V4Nb4Mo [I4/mmm]; DFT (r2SCAN); mass per unit volume: 7.918 g/cm^3; average distance from each atom to its closest neighbor: 2.679 Å; a-axis length: 9.455 Å; length of lattice vector c: 3.150 Å; mean distance between the vanadium site and the 14 closest atoms: 2.896 Å
tetragonal LuLiSn2 [P4/nmm, no. 129]; DFT (r2SCAN); mass per unit volume: 7.662 g/cm^3; average distance from each atom to its closest neighbor: 2.940 Å; a-axis length: 4.329 Å; length of lattice vector c: 9.699 Å; mean distance between the lithium site and the 12 closest atoms: 3.032 Å
rhombohedral Ca2Co3Zn [R-3m, no. 166]; DFT-PBEsol; mass per unit volume: 5.727 g/cm^3; average distance from each atom to its closest neighbor: 2.671 Å; a-axis length: 5.031 Å; length of lattice vector c: 12.79 Å; mean distance between the cobalt site and the 12 closest atoms: 2.766 Å
Hf3CuCo2 [P-3m1]; DFT-PBEsol; mass per unit volume: 12.75 g/cm^3; average distance from each atom to its closest neighbor: 2.690 Å; a-axis length: 4.442 Å; length of lattice vector c: 10.93 Å; mean distance between the copper site and the 8 closest atoms: 2.735 Å
InGaB2Sb4 [P1]; DFT (r2SCAN); mass per unit volume: 5.851 g/cm^3; average distance from each atom to its closest neighbor: 2.447 Å; a-axis length: 8.292 Å; b-axis lattice constant: 8.292 Å; length of lattice vector c: 9.058 Å
Ga2GeO [I-42d]; DFT (r2SCAN); mass per unit volume: 5.560 g/cm^3; average distance from each atom to its closest neighbor: 2.160 Å; a-axis length: 5.067 Å; length of lattice vector c: 10.61 Å; mean distance between the gallium site and the 2 closest atoms: 2.079 Å
cubic Laves phase UAl2, +1.6% uniaxial strain along [001]; DFT-PBEsol; mass per unit volume: 8.684 g/cm^3; average distance from each atom to its closest neighbor: 2.843 Å; min. Al–1NN distance: 2.687 Å; longest Al–neighbour distance in the first coordination sphere: 2.711 Å; strain averaged over the two transverse directions: -0.191 % [experiment: unstrained UAl2 (Fd-3m): density = 8.14 g/cm³ (298 K)]
B1 TbTe, +1% biaxial strain in the (110) plane; DFT-PBEsol; mass per unit volume: 8.114 g/cm^3; average distance from each atom to its closest neighbor: 3.073 Å; min. Te–1NN distance: 3.073 Å; longest Te–neighbour distance in the first coordination sphere: 3.105 Å
cubic Mn13Sn3 [Pm-3m, no. 221]; DFT-PBEsol (remark: doubtful); mass per unit volume: 8.741 g/cm^3; average distance from each atom to its closest neighbor: 2.426 Å; a-axis length: 5.880 Å; mean radius of the first coordination shell around the manganese site: 2.673 Å
TlMgBiI6 [P312]; DFT-PBEsol; mass per unit volume: 5.308 g/cm^3; average distance from each atom to its closest neighbor: 2.985 Å; a-axis length: 7.642 Å; length of lattice vector c: 7.418 Å; mean distance between the thallium site and the 6 closest atoms: 3.419 Å
rhombohedral ordered PbSi0.25Ge0.75 [R3m, no. 160]; DFT (r2SCAN); mass per unit volume: 7.414 g/cm^3; average distance from each atom to its closest neighbor: 2.645 Å; a-axis length: 3.989 Å; length of lattice vector c: 52.40 Å; mean distance between the lead site and the 4 closest atoms: 3.090 Å
triclinic C6H8Tl2O4 [P-1, no. 2]; rVV10; mass per unit volume: 4.208 g/cm^3; average distance from each atom to its closest neighbor: 1.188 Å; a-axis length: 5.370 Å; b-axis lattice constant: 5.547 Å; length of lattice vector c: 8.229 Å; mean distance between the thallium site and the 3 closest atoms: 2.203 Å
Zn2Si2P3Bi [C2]; hybrid DFT (HSE06); mass per unit volume: 4.734 g/cm^3; average distance from each atom to its closest neighbor: 2.338 Å; a-axis length: 12.15 Å; b-axis lattice constant: 5.575 Å; length of lattice vector c: 5.660 Å; β (conventional cell): 116.5 °
NaSc2SbO6 [R3]; DFT-PBEsol; mass per unit volume: 4.510 g/cm^3; average distance from each atom to its closest neighbor: 2.043 Å; a-axis length: 5.388 Å; length of lattice vector c: 14.53 Å; mean distance between the antimony site and the 6 closest atoms: 2.010 Å
hexagonal Zr2NiBiP [P6_3/mmc, no. 194]; DFT (r2SCAN); mass per unit volume: 8.386 g/cm^3; average distance from each atom to its closest neighbor: 2.602 Å; a-axis length: 3.818 Å; length of lattice vector c: 15.10 Å; mean distance between the bismuth site and the 6 closest atoms: 3.013 Å
BiAs3Te6 [P21/m]; DFT (r2SCAN); mass per unit volume: 5.889 g/cm^3; average distance from each atom to its closest neighbor: 2.756 Å; a-axis length: 10.83 Å; b-axis lattice constant: 4.137 Å; length of lattice vector c: 15.20 Å; β (conventional cell): 96.70 °
Ga2SbP2As [Pmm2]; DFT (r2SCAN); mass per unit volume: 4.542 g/cm^3; average distance from each atom to its closest neighbor: 2.444 Å; a-axis length: 3.952 Å; b-axis lattice constant: 3.984 Å; length of lattice vector c: 18.49 Å; mean distance between the antimony site and the 4 closest atoms: 2.749 Å
rhombohedral MgNi4Ga3 [R-3m, no. 166]; DFT (r2SCAN); mass per unit volume: 7.927 g/cm^3; average distance from each atom to its closest neighbor: 2.451 Å; a-axis length: 4.108 Å; length of lattice vector c: 20.14 Å; mean radius of the first coordination shell around the nickel site: 2.608 Å
monoclinic ordered CoSi0.5Ge0.5 [P2_1, no. 4]; DFT-PBEsol; mass per unit volume: 8.084 g/cm^3; average distance from each atom to its closest neighbor: 2.320 Å; a-axis length: 4.474 Å; b-axis lattice constant: 4.476 Å; length of lattice vector c: 4.485 Å; β (conventional cell): 90.55 °
Si5S6 [C2/m]; DFT-PBEsol; mass per unit volume: 2.969 g/cm^3; average distance from each atom to its closest neighbor: 2.410 Å; a-axis length: 6.092 Å; b-axis lattice constant: 10.55 Å; length of lattice vector c: 6.127 Å; β (conventional cell): 109.2 °
monoclinic CaWSe4 [P2/c, no. 13]; hybrid DFT (HSE06); mass per unit volume: 5.867 g/cm^3; average distance from each atom to its closest neighbor: 2.511 Å; a-axis length: 6.690 Å; b-axis lattice constant: 7.047 Å; length of lattice vector c: 6.669 Å; β (conventional cell): 103.6 °
MgCdHfO4 [Imma]; DFT (r2SCAN); mass per unit volume: 7.040 g/cm^3; average distance from each atom to its closest neighbor: 2.090 Å; a-axis length: 6.222 Å; b-axis lattice constant: 6.406 Å; length of lattice vector c: 8.977 Å; mean distance between the cadmium site and the 4 closest atoms: 2.186 Å
trigonal CaMg2Hf9C3 [P-3m1, no. 164]; DFT (r2SCAN); mass per unit volume: 10.07 g/cm^3; average distance from each atom to its closest neighbor: 2.465 Å; a-axis length: 6.461 Å; length of lattice vector c: 7.897 Å; mean distance between the carbon site and the 6 closest atoms: 2.283 Å
LaYH2I4 [C2/m]; rVV10; mass per unit volume: 5.366 g/cm^3; average distance from each atom to its closest neighbor: 2.745 Å; a-axis length: 31.73 Å; b-axis lattice constant: 4.126 Å; length of lattice vector c: 7.156 Å; β (conventional cell): 103.0 °
CoFe3N4 [Amm2]; DFT (r2SCAN); mass per unit volume: 6.289 g/cm^3; average distance from each atom to its closest neighbor: 1.809 Å
ScSnN [P-6m2]; DFT (r2SCAN); mass per unit volume: 5.620 g/cm^3; average distance from each atom to its closest neighbor: 2.401 Å; a-axis length: 3.348 Å; length of lattice vector c: 10.82 Å; mean radius of the first coordination shell around the tin site: 3.121 Å
rhombohedral Hf3NbC2N2 [R3m, no. 160]; DFT (r2SCAN); mass per unit volume: 11.97 g/cm^3; average distance from each atom to its closest neighbor: 2.242 Å; a-axis length: 3.228 Å; length of lattice vector c: 31.40 Å; mean distance between the hafnium site and the 6 closest atoms: 2.281 Å
monoclinic TaTiW2Si4C8 [Cm, no. 8]; DFT (r2SCAN); mass per unit volume: 7.109 g/cm^3; average distance from each atom to its closest neighbor: 1.937 Å; a-axis length: 22.50 Å; b-axis lattice constant: 3.153 Å; length of lattice vector c: 5.462 Å; β (conventional cell): 104.0 °
cubic Ag3SeH [Pm-3m, no. 221]; DFT (r2SCAN); mass per unit volume: 8.550 g/cm^3; average distance from each atom to its closest neighbor: 2.317 Å; a-axis length: 4.280 Å; mean distance between the silver site and the 2 closest atoms: 2.140 Å
trigonal Fe9Al2Si [P-3m1, no. 164]; DFT (r2SCAN); mass per unit volume: 6.803 g/cm^3; average distance from each atom to its closest neighbor: 2.545 Å; a-axis length: 5.124 Å; length of lattice vector c: 6.275 Å; mean distance between the silicon site and the 12 closest atoms: 2.551 Å
rhombohedral FeSe [R-3m, no. 166]; DFT-PBEsol; mass per unit volume: 7.243 g/cm^3; average distance from each atom to its closest neighbor: 2.514 Å; a-axis length: 3.294 Å; length of lattice vector c: 9.867 Å; mean distance between the iron site and the 6 closest atoms: 2.514 Å [experiment: FeSe (P4/nmm): density = 6.7 g/cm³ (300 K)]
monoclinic Mn3Ni7 [C2/m, no. 12]; DFT (r2SCAN) (remark: not the ground state); mass per unit volume: 8.389 g/cm^3; average distance from each atom to its closest neighbor: 2.480 Å; a-axis length: 12.92 Å; b-axis lattice constant: 3.604 Å; length of lattice vector c: 5.022 Å; β (conventional cell): 103.0 °